Within MS0, FeGe2 (space group P4/mmm) (in the ferromagnetic phase) is found to have an electronic density of states near the Fermi level (within about 0.4 eV) of 0.371 states/eV per atom, a spin polarization around the Fermi energy of -15.97 % and a maximum site-projected spin moment of 1.885 μ_B. As measured, FeGe2 (I4/mcm) has an ordered moment of 1 μB (for Fe, 4.2 K, approximate).
Nb4Ru5Ag (space group C2/m) was studied in DFT-LDA, where its electronic density of states near the Fermi level (within about 0.2 eV) equals 0.618 states/eV per atom.
Within HSE06 hybrid DFT, TaPd6Al (space group P4/mmm) (+2% uniaxial strain along [001], other dimensions held) is found to have a calculated VBM–CBM gap of 0.0 eV.
Within r2SCAN meta-GGA, Ni2Cu2Al3 (space group I4mm) (-1.2% (001) biaxial strain) is found to have a strain along the (001) plane normal of 1.871 %.